Simulation summary

DFT-HSE06 predicts that CeZrF7 in P21 has a high-frequency relative permittivity of 2.16, a n of 1.47, a linear birefringence of 0.008, a R (below E_g) of 0.036 and an electronic dipole polarizability of 10.3 Å³ per formula unit.
DFT-HSE06 gives orthorhombic SrO3 in Aea2 a high-frequency relative permittivity of 2.70, a n of 1.64, a linear birefringence of 0.072, a R (below E_g) of 0.059 and an electronic dipole polarizability of 4.92 Å³ per formula unit.
DFT-r2SCAN predicts that monoclinic CaAuO2 in C2/m has a high-frequency relative permittivity of 6.91, a lattice contribution to the permittivity ε_latt of 9.20, a n of 2.63, a linear birefringence of 0.722, a R (below E_g) of 0.201 and an electronic dipole polarizability of 8.90 Å³ per formula unit.
DFT-HSE06 gives trigonal BaBiRuO6 in P312 a high-frequency relative permittivity of 5.04, a n of 2.24, a linear birefringence of 0.608, a R (below E_g) of 0.147 and an electronic dipole polarizability of 20.1 Å³ per formula unit.
DFT-r2SCAN gives triclinic ZnSnP2O7 in P-1 a high-frequency relative permittivity of 3.04, a lattice contribution to the permittivity ε_latt of 4.90, a n of 1.74, a linear birefringence of 0.060, a R (below E_g) of 0.073 and an electronic dipole polarizability of 14.8 Å³ per formula unit.
DFT-HSE06 predicts that Cd3PCl3 in P-3m1 has a high-frequency relative permittivity of 4.30, a n of 2.07, a linear birefringence of 0.077, a R (below E_g) of 0.122 and an electronic dipole polarizability of 22.4 Å³ per formula unit.
PBEsol+U predicts that Sr3CaIrO6 in R-3c has a high-frequency relative permittivity of 6.44, a lattice contribution to the permittivity ε_latt of 9.01, a n of 2.54, a linear birefringence of 0.052, a R (below E_g) of 0.189 and an electronic dipole polarizability of 23.7 Å³ per formula unit.
DFT-r2SCAN gives Ca3(BH4)3(BO3) in Cmc21 a high-frequency relative permittivity of 2.85, a lattice contribution to the permittivity ε_latt of 4.87, a n of 1.69, a linear birefringence of 0.018, a R (below E_g) of 0.066 and an electronic dipole polarizability of 19.1 Å³ per formula unit.
DFT-HSE06 gives rhombohedral Ba2Ti7O16 in R-3 a high-frequency relative permittivity of 5.75, a n of 2.40, a linear birefringence of 0.100, a R (below E_g) of 0.169 and an electronic dipole polarizability of 40.8 Å³ per formula unit.
DFT-HSE06 gives SrV2O2F8 in C2/m a high-frequency relative permittivity of 2.33, a n of 1.53, a linear birefringence of 0.041, a R (below E_g) of 0.044 and an electronic dipole polarizability of 13.6 Å³ per formula unit.
PBEsol+U predicts that CoAl2O4 in Fd-3m has a high-frequency relative permittivity of 3.72, a lattice contribution to the permittivity ε_latt of 5.57, a n of 1.93, a linear birefringence of 0.000, a R (below E_g) of 0.101 and an electronic dipole polarizability of 7.56 Å³ per formula unit. In the lab, it shows a refractive index of 1.74 (pigment, visible light).
DFT-r2SCAN gives π-erbium borate a high-frequency relative permittivity of 3.33, a lattice contribution to the permittivity ε_latt of 8.33, a n of 1.82, a linear birefringence of 0.016, a R (below E_g) of 0.085 and an electronic dipole polarizability of 5.52 Å³ per formula unit. When ErBO3 (phase not stated) is measured, the refractive index is 1.816 (at 589 nm, middle principal value).
r2SCAN and r2SCAN+rVV10 gives tetragonal In2TeSe4 in I4/m a high-frequency relative permittivity of 9.07, a lattice contribution to the permittivity ε_latt of 9.41, a n of 3.01, a linear birefringence of 0.472, a R (below E_g) of 0.252 and an electronic dipole polarizability of 34.7 Å³ per formula unit.
DFT-r2SCAN gives orthorhombic magnesium silicon nitride in Pna21 a high-frequency relative permittivity of 4.08, a lattice contribution to the permittivity ε_latt of 4.24, a n of 2.02, a linear birefringence of 0.030, a R (below E_g) of 0.114 and an electronic dipole polarizability of 5.13 Å³ per formula unit.
r2SCAN and r2SCAN+rVV10 predicts that KTlCl4 in I41/a has a high-frequency relative permittivity of 2.99, a lattice contribution to the permittivity ε_latt of 5.44, a n of 1.73, a linear birefringence of 0.016, a R (below E_g) of 0.072 and an electronic dipole polarizability of 16.8 Å³ per formula unit.
r2SCAN and r2SCAN+rVV10 gives BaSrAuSb in F-43m a high-frequency relative permittivity of 16.5, a lattice contribution to the permittivity ε_latt of 10.9, a n of 4.06, a linear birefringence of 0.000, a R (below E_g) of 0.366 and an electronic dipole polarizability of 25.9 Å³ per formula unit.
DFT-r2SCAN predicts that cubic Rb2KInF6 (remark: has imaginary modes) has a high-frequency relative permittivity of 2.02, a n of 1.42, a linear birefringence of 0.000, a R (below E_g) of 0.030, an electronic dipole polarizability of 11.5 Å³ per formula unit and a highest longitudinal-optic (LO) polar mode frequency of 517 cm-1.
DFT-r2SCAN predicts that rhombohedral sodium metathioborate in R-3c has a high-frequency relative permittivity of 3.86, a lattice contribution to the permittivity ε_latt of 4.91, a n of 1.96, a linear birefringence of 0.357, a R (below E_g) of 0.106 and an electronic dipole polarizability of 9.53 Å³ per formula unit.
r2SCAN and r2SCAN+rVV10 predicts that cubic Ag3TaTe4 in P-43m has a high-frequency relative permittivity of 6.73, a lattice contribution to the permittivity ε_latt of 0.50, a n of 2.59, a linear birefringence of 0.000, a R (below E_g) of 0.197 and an electronic dipole polarizability of 40.2 Å³ per formula unit.
r2SCAN+U and HSE06 predicts that orthorhombic Ag2CoScF7 in Imma (remark: has imaginary modes) has a high-frequency relative permittivity of 2.46, a n of 1.57, a linear birefringence of 0.021, a R (below E_g) of 0.049, an electronic dipole polarizability of 12.0 Å³ per formula unit and a highest longitudinal-optic (LO) polar mode frequency of 594 cm-1.
DFT-r2SCAN gives monoclinic caesium carbonate in P21/c a high-frequency relative permittivity of 2.53, a lattice contribution to the permittivity ε_latt of 6.13, a n of 1.59, a linear birefringence of 0.071, a R (below E_g) of 0.052 and an electronic dipole polarizability of 10.3 Å³ per formula unit.
DFT-HSE06 predicts that cubic Ba2CoTeO6 in Fm-3m has a high-frequency relative permittivity of 4.06, a n of 2.01, a linear birefringence of 0.000, a R (below E_g) of 0.113 and an electronic dipole polarizability of 16.3 Å³ per formula unit.
r2SCAN+U and HSE06 predicts that triclinic V3W(PO4)6 in P1 has a high-frequency relative permittivity of 3.60, a lattice contribution to the permittivity ε_latt of 9.87, a n of 1.90, a linear birefringence of 0.061, a R (below E_g) of 0.096 and an electronic dipole polarizability of 49.2 Å³ per formula unit.
DFT-HSE06 gives tetragonal lead bismuth niobate in I4/mmm a high-frequency relative permittivity of 5.97, a n of 2.44, a linear birefringence of 0.123, a R (below E_g) of 0.176 and an electronic dipole polarizability of 28.2 Å³ per formula unit.
DFT-HSE06 predicts that hexagonal Ba3TmRu2O9 in P63/mmc has a high-frequency relative permittivity of 5.64, a n of 2.37, a linear birefringence of 0.532, a R (below E_g) of 0.166 and an electronic dipole polarizability of 31.2 Å³ per formula unit.
DFT-r2SCAN gives monoclinic palladium(II) diphosphate in C2/c a high-frequency relative permittivity of 4.40, a lattice contribution to the permittivity ε_latt of 1.89, a n of 2.10, a linear birefringence of 0.225, a R (below E_g) of 0.126 and an electronic dipole polarizability of 17.7 Å³ per formula unit.
DFT-HSE06 gives monoclinic CaMn(PO4)2 in C2/m a high-frequency relative permittivity of 3.61, a n of 1.90, a linear birefringence of 0.130, a R (below E_g) of 0.096 and an electronic dipole polarizability of 15.4 Å³ per formula unit.
DFT-HSE06 gives orthorhombic PbGa2O4 in Ama2 a high-frequency relative permittivity of 3.66, a n of 1.91, a linear birefringence of 0.036, a R (below E_g) of 0.098 and an electronic dipole polarizability of 11.9 Å³ per formula unit.
DFT-r2SCAN predicts that orthorhombic calcium dioxide in Pna21 has a high-frequency relative permittivity of 3.21, a lattice contribution to the permittivity ε_latt of 5.55, a n of 1.79, a linear birefringence of 0.075, a R (below E_g) of 0.080 and an electronic dipole polarizability of 3.77 Å³ per formula unit. When CaO2 (tetragonal, I4/mmm) is measured, the refractive index is 1.895 (at 589 nm).
DFT-HSE06 gives Mg3SeS2 in Cc a high-frequency relative permittivity of 3.89, a n of 1.97, a linear birefringence of 0.003, a R (below E_g) of 0.107 and an electronic dipole polarizability of 16.7 Å³ per formula unit.
r2SCAN and r2SCAN+rVV10 predicts that TlCl in Cmcm has a high-frequency relative permittivity of 4.76, a lattice contribution to the permittivity ε_latt of 14.7, a n of 2.18, a linear birefringence of 0.145, a R (below E_g) of 0.138 and an electronic dipole polarizability of 7.80 Å³ per formula unit. When TlCl (CsCl type, Pm-3m) is measured, the electronic permittivity is 5.1 (infrared reflectivity oscillator fit). When TlCl (Pm-3m) is measured, the refractive index is 2.2 (at 750 nm).
DFT-r2SCAN predicts that orthorhombic SrTiSi2O7 in Cmcm has a high-frequency relative permittivity of 3.08, a lattice contribution to the permittivity ε_latt of 6.51, a n of 1.76, a linear birefringence of 0.038, a R (below E_g) of 0.075 and an electronic dipole polarizability of 13.4 Å³ per formula unit.